Computed values

compound, space group, system, method, remark, result
LiB13C2, Imma, conduction electrons, HSE06 + SOC, -, "Seebeck coefficient (1e+18 cm⁻³ doping, 900 K) -714 uV/K; Seebeck coefficient (1e+19 cm⁻³ doping, 900 K) -516 uV/K; Seebeck coefficient (1e+20 cm⁻³ doping, 900 K) -320 uV/K; Seebeck coefficient (1e+21 cm⁻³ doping, 900 K) -145 uV/K"
Ba3BO7P, P63mc, -, r²SCAN, signs depend on the cell's orientation, electronic contribution to the electro-optic coefficient r13 0.23 pm/V; electronic contribution to the electro-optic coefficient r33 0.24 pm/V; electronic contribution to the electro-optic coefficient r51 0.24 pm/V